Computed values

At the HSE06-D3(BJ)//r2SCAN+rVV10 level, the reaction N-SiH2(SiH3)* + NH3 → N-SiH2(NH2)* + SiH4 (co-reactant's ligand exchange; following N-H* + Si3H8 → N-SiH2(SiH3)* + SiH4; the grafted Si is bonded to one NH of the surface) on β-Si3N4(0001) with 6.0 NH2 and 6.0 NH per nm² (1.50 nm² cell) shows a theoretical E_LUMO − E_HOMO of the thin slab before the step (surface states counted) of 4.37 eV, a position of the slab's highest filled level on the vacuum scale prior to the reaction step of -5.21 eV, an E_LUMO − E_vac of the slab before reaction of -0.85 eV, a theoretical energy gap of the thin slab including surface states at the reaction's saddle point of 3.35 eV, a theoretical gap between the highest occupied and lowest unoccupied levels of the reacted thin slab (surface states included, any gaseous product removed) of 4.33 eV and an E_HOMO − E_vac of the slab after the reaction step with any gaseous product removed of -5.13 eV.
At the HSE06-D3(BJ)//r2SCAN+rVV10 level, the reaction F* + H* → HF(g) (recombinative desorption) at the two atoms of one dimer (Si-F and Si-H) on otherwise Cl-terminated Si(001)-(2×1) (2.36 nm² supercell) (remark: its k-points omit Γ, so the gap may be too wide) shows a theoretical E_LUMO − E_HOMO of the thin slab before the step (surface states counted) of 2.29 eV, a position of the slab's highest filled level on the vacuum scale prior to the reaction step of -6.66 eV, an E_LUMO − E_vac of the slab before reaction of -4.38 eV, a theoretical gap between the highest occupied and lowest unoccupied levels of the reacted thin slab (surface states included, any gaseous product removed) of 1.55 eV, an E_HOMO − E_vac of the slab after the reaction step with any gaseous product removed of -6.30 eV and a vacuum-aligned lowest empty level of the slab after reaction and purge of any gaseous product of -4.75 eV.
According to HSE06-D3(BJ)//r2SCAN+rVV10, the etch step *Al + *NH + HF(g) + H2O(g) → *Al-F + *NH-H + H2O(g) (HF splitting its H-F bond over Al and NH, with H2O as the proton's relay) on (10-10) surface of AlN with one NH2 bonded to each outermost aluminum atom and one H to each outermost nitrogen atom (0.93 nm² surface cell) has a theoretical thin-slab energy gap before the reaction step, taking surface states into account of 4.91 eV, a vacuum-referenced highest occupied eigenvalue of the slab prior to the step of -5.93 eV and a vacuum-aligned LUMO level of the starting slab of -1.01 eV.
According to HSE06-D3(BJ)//r2SCAN+rVV10, the etch step (*O)SiF3 + HF(g) + H2O(g) → *OH + H2O(g) + SiF4(g) (HF breaking the last Si-O back bond, with H2O as the proton's relay; once the site has reacted with 2 HF) on a-SiO2 with 4.1 F atoms/nm² (Si center with bond distances of 1.56, 1.57 and 1.57 Å to F and 1.60 Å to O before reaction, 1.60 Å bond cleaved, 1.45 nm² simulation cell) (remark: one edge is a state of the slab's back; one patch of a glass that a learned potential made; one site of one small amorphous model; the surface is metastable, as it has a lower form) has a theoretical thin-slab energy gap before the reaction step, taking surface states into account of 7.71 eV, a vacuum-referenced highest occupied eigenvalue of the slab prior to the step of -9.67 eV, a vacuum-aligned LUMO level of the starting slab of -1.96 eV, a theoretical electronic band gap of the thin slab model at the end of the step, including surface states, with any evolved gas removed of 7.56 eV, a vacuum-referenced energy of the slab's highest occupied state after reaction and desorption of any volatile product of -9.72 eV and a lowest unoccupied eigenvalue of the reacted slab, referenced to the vacuum level, with no gas-phase products present of -2.16 eV.
According to HSE06-D3(BJ)//r2SCAN+rVV10, the etch step (*C)3Si• + CCl4(g) → (*C)3SiCl + CCl3(g) (the dangling bond taking Cl from CCl4) on H-terminated 4H-SiC(0001) (one H per surface Si atom) (0.98 nm² surface cell) (remark: on the hexagonally stacked one of this polytype's two terraces) has a theoretical thin-slab energy gap before the reaction step, taking surface states into account of 2.21 eV, a vacuum-referenced highest occupied eigenvalue of the slab prior to the step of -5.63 eV, a vacuum-aligned LUMO level of the starting slab of -3.42 eV, a theoretical electronic band gap of the thin slab model at the end of the step, including surface states, with any evolved gas removed of 3.42 eV, a vacuum-referenced energy of the slab's highest occupied state after reaction and desorption of any volatile product of -6.67 eV and a lowest unoccupied eigenvalue of the reacted slab, referenced to the vacuum level, with no gas-phase products present of -3.25 eV.
According to r2SCAN+rVV10, the etch step *Sn + *OH + HBr(g) → *Sn-Br + H2O(g) (HBr turning OH into H2O) on hydroxylated rutile SnO2(110), with 4.7 terminal OH and 4.7 bridging OH per nm² (1.29 nm² surface cell) (remark: sensitive to the slab's thickness) has a theoretical thin-slab energy gap before the reaction step, taking surface states into account of 2.29 eV and a theoretical electronic band gap of the thin slab model at the end of the step, including surface states, with any evolved gas removed of 1.97 eV.
At the r2SCAN+rVV10 level, the etch step (*N)(*O)2Si(NH2) + HF(g) → (*N)(*O)2SiF + NH3(g) (HF replacing NH2, with a neighbouring group of the surface as the proton's relay) on amorphous Si2N2O surface with 1.7 NH2/nm², 3.4 OH/nm² and 3.4 NH/nm² (Si site with initial bond lengths Si-O 1.63, 1.64 Å and Si-N 1.71, 1.72 Å, breaking the 1.71 Å bond, 1.18 nm² cell) (remark: one patch of a glass that a learned potential made; one site of one small amorphous model; the surface is metastable, as it has a lower form) shows a theoretical thin-slab energy gap before the reaction step, taking surface states into account of 4.44 eV.
At the r2SCAN+rVV10 level, the etch step (*Ge)GeI3 + H(g) → *Ge• + GeHI3(g) (H• breaking the last Ge-Ge back bond) on H-terminated Ge(111) (one H per surface Ge atom) (1.25 nm² surface cell) (remark: its k-points omit Γ, so the gap may be too wide) shows a theoretical thin-slab energy gap before the reaction step, taking surface states into account of 1.18 eV.
At the HSE06-D3(BJ)//r2SCAN+rVV10 level, the reaction O-H* + Zr(MeCp)2Me(OMe) → O-Zr(MeCp)2Me* + MeOH (first ligand exchange) on hydroxylated monoclinic ZrO2(-111), with 4.5 bridging OH per nm² (1.33 nm² cell) shows a theoretical E_LUMO − E_HOMO of the thin slab before the step (surface states counted) of 5.54 eV, a position of the slab's highest filled level on the vacuum scale prior to the reaction step of -7.23 eV, an E_LUMO − E_vac of the slab before reaction of -1.69 eV, a theoretical energy gap of the thin slab including surface states at the reaction's saddle point of 4.48 eV, a theoretical gap between the highest occupied and lowest unoccupied levels of the reacted thin slab (surface states included, any gaseous product removed) of 4.33 eV and an E_HOMO − E_vac of the slab after the reaction step with any gaseous product removed of -5.81 eV.
At the HSE06-D3(BJ)//r2SCAN+rVV10 level, the reaction O-H* + NbF5 → O-NbF4* + HF (first ligand exchange) on hydroxylated α-Al2O3(0001) surface bearing 15.3 bridging OH per nm² (1.37 nm² supercell) shows a theoretical E_LUMO − E_HOMO of the thin slab before the step (surface states counted) of 5.65 eV, a position of the slab's highest filled level on the vacuum scale prior to the reaction step of -6.33 eV, an E_LUMO − E_vac of the slab before reaction of -0.68 eV, a theoretical energy gap of the thin slab including surface states at the reaction's saddle point of 4.78 eV, a theoretical gap between the highest occupied and lowest unoccupied levels of the reacted thin slab (surface states included, any gaseous product removed) of 5.36 eV and an E_HOMO − E_vac of the slab after the reaction step with any gaseous product removed of -7.67 eV.
According to HSE06-D3(BJ)//r2SCAN+rVV10, the etch step (*GeH)(*Si)2SiH + Cl2(g) → (*Si)2SiHCl + *GeHCl (Cl2 breaking the Si-Ge dimer bond) on (2×1) Si0.5Ge0.5(100) with one hydrogen atom chemisorbed on each atom of the surface dimers (reacting Si initially bonded to H (1.49 Å), Si (2.35 Å), Si (2.36 Å) and Ge (2.46 Å), breaking the 2.46 Å bond, cell area 1.22 nm²) (remark: its k-points omit Γ, so the gap may be too wide; one random arrangement of the alloy; the molecule's second half may instead land elsewhere or escape) has a theoretical energy gap Eg of the thin slab with its surface states after reaction, before product desorption of 2.12 eV.
According to HSE06-D3(BJ)//r2SCAN+rVV10, the etch step F2(g) → F (on 1 O) + F (on 1 Ti) (F2 breaking its F-F bond) on bare anatase TiO2(101) (1.16 nm² cell) has a theoretical thin-slab energy gap before the reaction step, taking surface states into account of 4.04 eV, a vacuum-referenced highest occupied eigenvalue of the slab prior to the step of -8.58 eV, a vacuum-aligned LUMO level of the starting slab of -4.54 eV, a theoretical E_gap (thin slab, incl. surface states, TS) of 3.10 eV and a theoretical energy gap Eg of the thin slab with its surface states after reaction, before product desorption of 4.03 eV.